Simulation summary

Formula & Space group & System & Method & Remark & Result \\
\hline
reaction Ir(hfac)(CO)2(g) + 10 O3(g) + 5/2 H2(g) → Ir(s) + 7 CO2(g) + 10 O2(g) + 6 HF(g) & - & hfac: hexafluoroacetylacetonate & r2SCAN+rVV10//rev-vdW-DF2 & this method missed its lab check, putting depositions too far uphill & electronic energy of reaction -42.14 eV; Gibbs free energy change at 200 °C for gaseous reactants and products each at 1 bar -48.44 eV; Gibbs free energy change at 300 °C for gaseous reactants and products each at 1 bar -49.82 eV; Gibbs free energy change at 400 °C for gaseous reactants and products each at 1 bar -51.18 eV \\
α-cristobalite SiO$_2$ (101) with silanol number α$_{OH}$ = 4.9 nm⁻² (single silanols) & - & O atom (in CHFeO2; bonded to C and Fe; accepting an H bond from O; one of 2 alike) of the adsorbed product of the step O-Fe(C5H5)* + HCOOH → O-Fe(O2CH)* + CpH (earlier: FeCp2 binds at O-H and loses Cp as CpH), coverage 0.61 per nm² & r2SCAN ΔSCF on r2SCAN+rVV10 geometries & not checked against measurements; the product may have lower forms; less sure, as electrons probably drifted into a level that the hole pulls down & O 1s core-level shift (CLS) from the line of O bound to C in gas-phase HCOOH -0.86 eV; electronic relaxation part of the oxygen 1s XPS shift, referenced to O attached to C in HCOOH vapour -1.42 eV \\
cubic Y$_2$O$_3$ & Ia-3 & Ni$_{Y}$, charge 0, spin 1/2, on the Y site with 6 O at a mean 2.28 Å, about Ci symmetry, nucleus: Ni with 4 O at 2.00 Å, part of the defect and with the most spin & r2SCAN on HSE06 geometries & not checked against measurements & C$_Q$(⁶¹Ni) -17.9 MHz \\
non-crystalline InGaZnO$_4$ formed by cooling at 270 kelvin per picosecond & - & Zn atom (bonded to 4 O; 3.86 Å from the defect) at two interstitial H from a split H2 (charge 0; as one H on metal and a hydroxyl; the metals nearest to either H are Zn at 1.7 Å, In at 2.1 Å, Zn at 2.5 Å, Zn at 2.5 Å and In at 2.7 Å) & r2SCAN & not checked against measurements; a learned potential made the glass; with the core hole its sign may differ & initial-state Zn 1s core-level shift (CLS) from the mean Zn binding energy in the defect-free film 0.37 eV; initial-state Zn 1s core-level binding energy shift relative to the same atom in the defect-free structure 0.08 eV \\
Si3N4 & P63/m & cleavage through a sheet of interstitial H in the (10-10) plane, β-Si3N4-type structure, 4.53 H per nm² or 1 per primitive cell of the plane, neutral cell, cut between atomic planes 1.24 Å apart, with Si outermost on both sides & r2SCAN+rVV10 on r2SCAN geometries & not checked against measurements; may be of another magnetic state; may depend on the slab's thickness & segregation energy per H atom from the bulk to the relaxed fracture surface (negative for an embrittler) -3.40 eV; relative change in relaxed work of separation with respect to the pure crystal -46.6 %; ideal work of separation to form two relaxed surfaces 2.82 J/m2 \\
Si-Si bond cleavage in SiH(SiH$_3$)$_2$-SiH$_3$ (a cluster model of silicon) by HF in aqueous solution & - & no further explicit waters, etchant at 1 mol/L, direct path with no adduct & DLPNO-CCSD(T)/CBS//B3LYP-D4 plus ωB97M-V/SMD solvation & this method missed its lab check; the change with temperature is unreliable & log10 of the per-bond transition state theory rate in s⁻¹ at 80 °C in 1 M etchant -18.0 \\
CuAu-ordered GaAlAs2 & P-4m2 & Ni on Ga's site, an ordered alloy & r2SCAN with HSE06 band edges & such peaks were too low in GaN; this method missed its lab check on levels & photoluminescence peak energy for radiative recombination of a conduction-band electron with the defect in charge state 0 1.01 eV \\
GaN & - & (Ca$_{Ga}$ + Ca$_{Ga}$) complex, charge -1, spin 1/2, about Cs symmetry, nucleus: Ca with 5 N at 2.20 to 2.93 Å, part of the defect, 2.29 Å from the atom with the most spin & DD-PBE0 on HSE06 geometries & the isotropic part lacks core polarization & a$_{iso}$ for calcium-43 0.62 MHz; anisotropic ⁴³Ca hyperfine constant b (A∥ = a + 2b) -1.97 MHz \\
amorphous In-Ga-Zn oxide (In:Ga:Zn = 1:4:1) & - & Ga atom (bonded to 4 O; 3.95 Å from the defect) at an O vacancy (charge +2; the missing O was bonded to 2 Ga and 1 Zn; nearest metals Ga at 2.3 Å, Zn at 2.4 Å, Ga at 2.6 Å, Ga at 3.5 Å and Ga at 3.6 Å) & r2SCAN & not checked against measurements; a learned potential made the glass; without the cell's charged background, about 0.2 eV higher per unit of positive charge; with the core hole its sign may differ & initial-state Ga 1s core-level shift (CLS) from the mean Ga binding energy in the defect-free film -0.14 eV; initial-state Ga 1s core-level binding energy shift relative to the same atom in the defect-free structure -0.03 eV \\
elementary step Mo(OH)Cl$_4$* + H* → MoCl$_4$* + H$_2$O* on β-Mo$_2$N(001) with mixed Mo/N termination & - & - & optB88-vdW//rev-vdW-DF2 & this method puts whole depositions too far uphill & reaction energy with each species adsorbed separately 0.23 eV \\
alpha-Al$_2$O$_3$ & R-3c & (Ca$_{Al}$ + Ca$_{Al}$) complex, charge -1, spin 1/2, about C1 symmetry, nucleus: O with 4 Al at 1.85 to 1.97 Å, 4.96 Å from the atom with the most spin & PBEsol on HSE06 geometries & - & isotropic hyperfine interaction with the oxygen-17 nucleus -2.12 MHz; ¹⁷O dipolar hyperfine coupling T (A∥ = a$_{iso}$ + 2T) -3.94 MHz; nuclear quadrupole coupling constant of ¹⁷O 2.09 MHz; spin-up minus spin-down electron count in the atom's Voronoi cell 0.023 electrons \\
NiSi$_2$ (fluorite, C1), Σ11 (113)[1-10] symmetric tilt GB, Ta on Si site & - & one solute atom per 0.72 nm² & RPBE & not checked against measurements; the cut leaves faces that lie above the crystal's plain ones & ΔW$_{sep}$ per solute atom (Rice-Wang), solute at the most stable site of either fracture surface, negative for embrittlement 1.22 eV \\
bare Mo(110) slab & - & O atom (bonded to H and C, and to 2 Mo of the surface) of intact adsorbed tBuOH, coverage 0.89 per nm² & r2SCAN ΔSCF on r2SCAN+rVV10 geometries & its lab check passed, but had no case like this & BE(O 1s) relative to the Fermi edge with single-line experimental calibration 533.41 eV \\
the reaction Rh(acac)(cod)* → Rh(cod)* + acac* on Rh(211) precovered with 7.9 O per nm² & - & 1.78 nm² cell, acac: acetylacetonate, cod: 1,5-cyclooctadiene & harmonic transition-state theory on optB88-vdW//rev-vdW-DF2 & the same calculation in rev-vdW-DF2 missed its lab check on clean surfaces' barriers; the surface itself rearranges; only an estimate, as no saddle converged; may be too fast, as any rise to the separated fragments isn't counted & log10(k$_1$/s⁻¹), forward step, T = 200 °C 9.3; log10(k$_1$/s⁻¹), forward step, T = 300 °C 10.2; log10(k$_1$/s⁻¹), forward step, T = 400 °C 10.8 \\
non-crystalline In-Zn oxide of metal composition In:Zn = 1:5 & - & O atom (bonded to 2 In and 2 Zn at 2.01 to 2.32 Å), defect-free, quenched sample 4 & r2SCAN & such values missed their lab check; a learned potential made the glass & oxygen-17 quadrupolar coupling C_Q 3.55 MHz; electric-field-gradient (EFG) asymmetry η 0.36 \\
Si & - & (Au$_{Si}$ + Ga$_{Si}$) complex, net spin 1 μB at charge +1 and 2 μB at charge 0 & HISS & the spin is unsure; this method missed its lab check & (+/0) thermodynamic transition level above the valence band edge 0.24 eV; (+/0) thermodynamic transition level below the conduction band edge 1.18 eV \\
MgO & Fm-3m & Li on Mg's site next to Li on Mg's site, charge 0, spin 1, about D2h symmetry, nucleus: Mg with 6 O at 2.04 to 2.12 Å, 2.1 Å from the atom with the most spin, mean of 4 alike & HSE06 & HSE06, which gave the structure, may spread the hole too far; the isotropic part lacks core polarization & A$_{iso}$(²⁵Mg) 2.09 MHz; anisotropic ²⁵Mg hyperfine coupling constant b (A∥ = a + 2b) -0.30 MHz \\
single Cu adatom on the Al(111) surface whose outermost layer is one-quarter W & - & - & PBEsol & the same calculation in r2SCAN+rVV10 missed its lab check on metal adatoms; the adatom is metastable, as it's lower once it enters or rearranges the surface; the added element's arrangement is assumed & atomic adsorption energy with respect to the isolated atom (negative means binding) -3.306 eV \\
m-HfO$_2$ & - & (In$_{Hf}$ + La$_{Hf}$) complex, charge -1, spin 1/2, about C1 symmetry & HSE06 & this charge is never the stable one & total spin population on the Hf atoms -0.02 electrons; total spin population on the In atoms -0.01 electrons; total spin population on the La atoms 0.02 electrons; total spin population on the O atoms 1.00 electrons \\
an O vacancy near the interface of Al2O3 on Ge(001) & - & 6.0 Å into the amorphous Al2O3 from interface 2, the lower (001) face of Ge against Al2O3, at a site bonded to 3 Al, Fermi level at the VBM of Ge, against O2 molecules & r2SCAN & one site in one model; not converged with the cell's size; not checked against measurements & formation energy, charge state +1 5.54 eV \\
bare rutile SnO$_2$(110) & - & ordered monolayer of the alcohol C8H18O (R-OH → RO* + H*, R = octyl, H* on a surface anion), 3.11 molecules per nm², 2 per cell & r2SCAN+rVV10 on rev-vdW-DF2 geometries & not checked against measurements; sensitive to the slab's thickness & SAM formation energy per molecule vs the unfunctionalized surface and gas-phase precursor (negative if exothermic) -2.49 eV \\
the gas-phase dissociative electron attachment e⁻ + TeCl(NEt2) → Te(NEt2)⁻ + Cl & - & - & CCSD(T)//ωB97X-D3(BJ) & not checked against measurements & 0 K thermochemical threshold energy 1.01 eV \\
Zr adatom on freestanding h-BN (monolayer) with a four-atom pore, made by removing one N and its three neighbours, with each of the 6 rim atoms capped by a single H & - & - & r2SCAN+rVV10 & this method missed its lab check & E$_b$ at the lowest-energy site, relative to the free atom (positive = bound) 1.08 eV; transition-state energy for penetration relative to the free atom -0.02 eV; most favourable site energy per Zr atom relative to bulk Zr 4.88 eV; transition-state energy for passing through the sheet, relative to bulk Zr 5.94 eV; energy of the lowest-energy site referenced to the adatom on the pristine sheet -0.07 eV; energy at the top of the pass-through path measured from the adatom state on the pristine monolayer 0.99 eV \\
interstitial N near the interface of amorphous Al2O3 on amorphous InGaZn4O7 & - & 1.7 Å into the amorphous InGaZn4O7 from interface 1, bonded to 1 Al + 2 O at charge +3, bonded to 1 O + 3 Zn at charge -1 & HSE06 & one site in one model; one charge is only metastable; the glass itself may hold the carrier; this method missed its lab check; includes rebonding & optical (vertical) transition level ε$_{opt}$(-1→0) with respect to the valence band maximum of amorphous InGaZn$_4$O$_7$ 1.10 eV; relaxation energy after the vertical transition from charge -1 to 0 1.62 eV; ΔQ = (Σ m$_i$ ΔR_i²)^½ between charge states 0 and -1 14.7 amu^½ Å \\